Within r2SCAN, a chlorine substitutional on selenium adjacent to a selenium vacancy defect (Cl_{Se}–Vac_{Se}) in 2H-tungsten diselenide (2H polytype, at the measured lattice, charge -1) (remark: such values missed their lab check, which had only other elements) is found to have an initial-state Se 3d binding-energy shift from the perfect crystal (mean over 2 atoms 3.7 Å from the defect's centre, the higher in value of 2 sorts there) of -0.27 eV and an initial-state W 4f binding-energy shift from the perfect crystal (one atom 3.8 Å from the defect's centre) of -0.41 eV.